{"compound": "Ge9C(010) surface", "space_group": "Cm", "system": "7.7 Å thick", "method": "r2SCAN", "mean distance to the closest neighbouring atom [Å]": 2.247, "distance between the top and bottom atomic planes of the slab [Å]": 6.875, "separation of the closest pair of atoms [Å]": 1.882}
{"compound": "SrIr2Ge2", "space_group": "I4/mmm", "system": "(100) surface, 8.4 Å film", "method": "r2SCAN", "mean distance to the closest neighbouring atom [Å]": 2.553, "distance between the top and bottom atomic planes of the slab [Å]": 6.993, "separation of the closest pair of atoms [Å]": 2.343}
{"compound": "Zn2CaSrSi2(11-20) surface", "space_group": "P-3m1", "system": "8.4 Å thick", "method": "r2SCAN", "mean distance to the closest neighbouring atom [Å]": 2.607, "distance between the top and bottom atomic planes of the slab [Å]": 6.516, "separation of the closest pair of atoms [Å]": 2.325}
{"compound": "Cu3Co2Zr3(10-10) surface", "space_group": "P-62m", "system": "11.3 Å thick", "method": "r2SCAN", "mean distance to the closest neighbouring atom [Å]": 2.532, "distance between the top and bottom atomic planes of the slab [Å]": 9.892, "separation of the closest pair of atoms [Å]": 2.470}
{"compound": "ZnTi2O(001) surface", "space_group": "Cmcm", "system": "8.2 Å thick", "method": "r2SCAN", "mean distance to the closest neighbouring atom [Å]": 2.177, "distance between the top and bottom atomic planes of the slab [Å]": 6.797, "separation of the closest pair of atoms [Å]": 2.061}
{"compound": "Ir6Hf5Mg(001) surface", "space_group": "Immm", "system": "13.0 Å thick", "method": "r2SCAN", "mean distance to the closest neighbouring atom [Å]": 2.741, "distance between the top and bottom atomic planes of the slab [Å]": 11.45, "separation of the closest pair of atoms [Å]": 2.630}
{"compound": "CuSnBaSe3", "system": "thin (001)-oriented layer, ca. 9 Å thick, in the ordered crystal's own setting, outermost Se sites occupied by Te", "method": "PBEsol", "mean distance to the closest neighbouring atom [Å]": 2.732, "height difference Δz between the highest and lowest atoms [Å]": 7.149, "distance from a substituted site to the nearest host atom in the film [Å]": 2.613}
{"compound": "D022 Al3V(100) surface", "space_group": "I4/mmm", "system": "3.7 Å thick", "method": "PBEsol", "mean distance to the closest neighbouring atom [Å]": 2.632, "distance between the top and bottom atomic planes of the slab [Å]": 1.917, "separation of the closest pair of atoms [Å]": 2.582}
{"compound": "AlCuPt2(100) surface", "space_group": "I4/mmm", "system": "9.9 Å thick", "method": "r2SCAN", "mean distance to the closest neighbouring atom [Å]": 2.600, "distance between the top and bottom atomic planes of the slab [Å]": 8.111, "separation of the closest pair of atoms [Å]": 2.568}
{"compound": "CeCuAl", "space_group": "P-62m", "system": "(10-10) surface, 5.9 Å film", "method": "PBEsol", "mean distance to the closest neighbouring atom [Å]": 2.652, "distance between the top and bottom atomic planes of the slab [Å]": 4.853, "separation of the closest pair of atoms [Å]": 2.561}
{"compound": "PtFeHf2Sb2(110) surface", "space_group": "I-42d", "system": "8.8 Å thick", "method": "PBEsol", "mean distance to the closest neighbouring atom [Å]": 2.553, "distance between the top and bottom atomic planes of the slab [Å]": 7.063, "separation of the closest pair of atoms [Å]": 2.435}
{"compound": "2H-WS2", "space_group": "P6_3/mmc", "system": "2D slab, 1-layer", "method": "r2SCAN+D3(BJ)", "mean distance to the closest neighbouring atom [Å]": 2.407, "height difference Δz between the highest and lowest atoms [Å]": 3.124, "lattice constant a [Å]": 3.172}
{"compound": "Sn2In2Mg5", "system": "thin (001)-oriented layer, ca. 12 Å thick, in the ordered crystal's own setting, outermost In sites occupied by Al", "method": "PBEsol", "mean distance to the closest neighbouring atom [Å]": 2.955, "height difference Δz between the highest and lowest atoms [Å]": 10.19, "distance from a substituted site to the nearest host atom in the film [Å]": 2.862}
{"compound": "Zr3O(10-10) surface", "space_group": "R-3c", "system": "4.8 Å thick", "method": "r2SCAN", "mean distance to the closest neighbouring atom [Å]": 2.164, "distance between the top and bottom atomic planes of the slab [Å]": 3.151, "separation of the closest pair of atoms [Å]": 2.066}
{"compound": "Cu2Mg2Ca(100) surface", "space_group": "I4/mmm", "system": "6.2 Å thick", "method": "r2SCAN", "mean distance to the closest neighbouring atom [Å]": 2.626, "distance between the top and bottom atomic planes of the slab [Å]": 4.345, "separation of the closest pair of atoms [Å]": 2.351}
{"compound": "Sn2Ta(0001) surface", "space_group": "P6_222", "system": "4.9 Å thick", "method": "r2SCAN", "mean distance to the closest neighbouring atom [Å]": 2.822, "distance between the top and bottom atomic planes of the slab [Å]": 2.932, "separation of the closest pair of atoms [Å]": 2.822}
{"compound": "InCr2Cl6(11-20) surface", "space_group": "P-31m", "system": "12.4 Å thick", "method": "r2SCAN", "mean distance to the closest neighbouring atom [Å]": 2.408, "distance between the top and bottom atomic planes of the slab [Å]": 12.19, "separation of the closest pair of atoms [Å]": 2.322}
{"compound": "SnZnYb(10-10) surface", "space_group": "P6_3mc", "system": "8.0 Å thick", "method": "r2SCAN", "mean distance to the closest neighbouring atom [Å]": 2.855, "distance between the top and bottom atomic planes of the slab [Å]": 6.874, "separation of the closest pair of atoms [Å]": 2.737}
{"compound": "Ni8Te", "space_group": "I4/mmm", "system": "(001) surface, 5.4 Å film", "method": "r2SCAN", "mean distance to the closest neighbouring atom [Å]": 2.420, "distance between the top and bottom atomic planes of the slab [Å]": 4.511, "separation of the closest pair of atoms [Å]": 2.377}
{"compound": "V4Fe5Al", "space_group": "P4/mmm", "system": "(110) surface, 6.0 Å film", "method": "r2SCAN", "remark": "doubtful", "mean distance to the closest neighbouring atom [Å]": 2.466, "distance between the top and bottom atomic planes of the slab [Å]": 4.510, "separation of the closest pair of atoms [Å]": 2.436}
{"compound": "In6Ti5Hf(001) surface", "space_group": "Immm", "system": "6.3 Å thick", "method": "r2SCAN", "mean distance to the closest neighbouring atom [Å]": 2.948, "distance between the top and bottom atomic planes of the slab [Å]": 4.551, "separation of the closest pair of atoms [Å]": 2.903}
{"compound": "FeSnMgF6(100) surface", "space_group": "C2", "system": "5.3 Å thick", "method": "HSE06", "mean distance to the closest neighbouring atom [Å]": 1.975, "distance between the top and bottom atomic planes of the slab [Å]": 4.659, "separation of the closest pair of atoms [Å]": 1.916}
{"compound": "PdAuCuSn2", "system": "(11-20) film, about 9 Å thick (on the ordered crystal's own axes), with Sb for the outermost Sn", "method": "PBEsol", "mean distance to the closest neighbouring atom [Å]": 2.645, "height difference Δz between the highest and lowest atoms [Å]": 7.087, "distance from a substituted site to the nearest host atom in the film [Å]": 2.577}
{"compound": "Bi2Si2O7(110) surface", "space_group": "C2/m", "system": "11.1 Å thick", "method": "HSE06", "mean distance to the closest neighbouring atom [Å]": 1.732, "distance between the top and bottom atomic planes of the slab [Å]": 9.511, "separation of the closest pair of atoms [Å]": 1.590}